Calculated properties

| formula | symmetry | method | result |
|---|---|---|---|
| CaAuZn2Ga | Imm2 | r²SCAN | number of 5d electrons per gold atom in filled states 9.7; occupied Au 5d band centre relative to E_F -5.03 eV; number of 3d electrons per zinc atom in filled states 10; occupied Zn 3d band centre relative to E_F -7.53 eV; number of 4s electrons per gallium atom in filled states 1.6; occupied Ga 4s band centre relative to E_F -6.29 eV |
| Ag2HgSiTe4 | I-42m | r2SCAN+rVV10 | number of 4d electrons per silver atom in filled states 9.9; occupied Ag 4d band centre relative to the VBM -4.05 eV; number of 5d electrons per mercury atom in filled states 10; occupied Hg 5d band centre relative to the VBM -7.14 eV; number of 3p electrons per silicon atom in filled states 2.5; number of 5s electrons per tellurium atom in filled states 1.8 |
| Ta6AlGe | Pm-3 | r²SCAN | number of 4p electrons per germanium atom in filled states 3.0; occupied Ge 4p band centre relative to E_F -3.69 eV |
| Tl2CuHgCl5 | Cmc21 | r2SCAN+rVV10 | number of 6s electrons per thallium atom in filled states 1.9; occupied Tl 6s band centre relative to the VBM -4.49 eV; number of 6p electrons per thallium atom in filled states 0.8; number of 3d electrons per copper atom in filled states 9.8; occupied Cu 3d band centre relative to the VBM -0.73 eV; number of 5d electrons per mercury atom in filled states 10 |
| Sr2Ir4SnSb3 | P-4m2 | r²SCAN | number of 5d electrons per iridium atom in filled states 8.3; occupied Ir 5d band centre relative to E_F -2.84 eV; number of 5s electrons per tin atom in filled states 1.4; occupied Sn 5s band centre relative to E_F -8.00 eV; number of 5p electrons per tin atom in filled states 2.8; occupied Sn 5p band centre relative to E_F -3.67 eV |
| Mg2RhAu3 | Pm | r²SCAN | number of 4d electrons per rhodium atom in filled states 8.8; occupied Rh 4d band centre relative to E_F -1.58 eV; number of 5d electrons per gold atom in filled states 9.8; occupied Au 5d band centre relative to E_F -4.76 eV |
| C8H9BCuF6N4 | P4/nbm | r2SCAN+rVV10 | number of 2p electrons per nitrogen atom in filled states 3.2; occupied N 2p band centre relative to the VBM -5.52 eV; number of 1s electrons per hydrogen atom in filled states 0.6; occupied H 1s band centre relative to the VBM -6.71 eV; number of 2p electrons per fluorine atom in filled states 5.6; occupied F 2p band centre relative to the VBM -4.28 eV |
| LaMg2PtSi | I4mm | r²SCAN | number of 5d electrons per lanthanum atom in filled states 2.2; occupied La 5d band centre relative to E_F -2.37 eV; number of 4f electrons per lanthanum atom in filled states 0.2; occupied La 4f band centre relative to E_F -1.70 eV; number of 5d electrons per platinum atom in filled states 9.2; occupied Pt 5d band centre relative to E_F -3.33 eV |